A (100) slab of L12 ScGa3 (top layer ScGa, then 2 Ga and, on the other side, top layer 2 Ga, then ScGa) was studied in r2SCAN, where its average surface energy of the two slab faces equals 1.07 J m⁻² and its mean tensile surface stress τ (in-plane average) equals 2.3 N/m.
A (110) slab of Ti5Te in Cmmm (top layer Te, then Ti and, on the other side, top layer Ti, then Ti and Ti) was studied in r2SCAN, where its average surface energy of the two slab faces equals 1.44 J m⁻² and its mean tensile surface stress τ (in-plane average) equals 1.4 N/m.
A (0001) slab of Zr5ZnSb3 in P63/mcm (top layer ZrZn (out of Zr2Zn), then Zr3Sb3 and, on the other side, top layer Zr (out of Zr2Zn), then Zr3Sb3) was studied in r2SCAN, where its average surface energy of the two slab faces equals 1.51 J m⁻² and its mean tensile surface stress τ (in-plane average) equals 1.8 N/m.
Within r2SCAN, a (211) slab of Sr4MgFe3O12 in Im-3m (top layer O (out of 4 O), then a half layer of Sr2Fe2, O, a half layer of O and Sr2MgFeO2 and, on the other side, top layer a half layer of O, then a half layer of Sr2Fe2, O, 3 O (out of 4 O) and Sr2MgFeO2) is found to have an average surface energy of the two slab faces of 1.28 J m⁻² and a mean tensile surface stress τ (in-plane average) of 0.4 N/m.
Within r2SCAN, a (11-1) slab of Cu2ZnSiTeSe3 in Cm (top layer a half layer of Zn, then Se) is found to have an average surface energy of the two slab faces of 0.44 J m⁻² and a mean tensile surface stress τ (in-plane average) of -0.4 N/m.
A (001) slab of beta-MgMoO4 (top layer O (out of MgO), then Mo and, on the other side, top layer 2 O, then Mg (out of MgO) and 2 O) was studied in r2SCAN, where its average surface energy of the two slab faces equals 0.48 J m⁻², its occupied surface-state energy relative to the VBM equals 0.42 eV and its mean tensile surface stress τ (in-plane average) equals 0.9 N/m.
Within r2SCAN, a (201) slab of CuO in P42/mmc (top layer Cu, then O and, on the other side, top layer O, then Cu) is found to have an average surface energy of the two slab faces of 1.07 J m⁻² and a mean tensile surface stress τ (in-plane average) of 2.0 N/m.
Within r2SCAN, a (001) slab of Mg4Pt3Au in P4/mmm (top layer Mg, then Pt, Mg, Pt, Mg and Pt and, on the other side, top layer Au, then Mg) is found to have an average surface energy of the two slab faces of 1.18 J m⁻² and a mean tensile surface stress τ (in-plane average) of 1.7 N/m.
A (211) slab of Mg3ZnO4 in P-43m (top layer a half layer of Mg2O2, then MgZnO2) was studied in r2SCAN, where its average surface energy of the two slab faces equals 1.87 J m⁻², its occupied surface-state energy relative to the VBM equals 1.00 eV, its energy of the lowest unoccupied surface state below the CBM equals 0.22 eV and its mean tensile surface stress τ (in-plane average) equals 1.8 N/m.
A (001) slab of La5Si4 in P41212 (top layer La, then Si and, on the other side, top layer Si, then La) was studied in r2SCAN, where its average surface energy of the two slab faces equals 0.91 J m⁻² and its mean tensile surface stress τ (in-plane average) equals -0.4 N/m.
Within r2SCAN, a (001) slab of YHfAu4 in P4/mmm (top layer Au, then Hf and, on the other side, top layer Au, then Y) is found to have an average surface energy of the two slab faces of 1.59 J m⁻² and a mean tensile surface stress τ (in-plane average) of 2.1 N/m.
A (001) slab of Ca4MgRh in C2/c (top layer Ca, then Ca and, on the other side, top layer Ca, then MgRh) was studied in r2SCAN, where its average surface energy of the two slab faces equals 0.70 J m⁻² and its mean tensile surface stress τ (in-plane average) equals 0.4 N/m.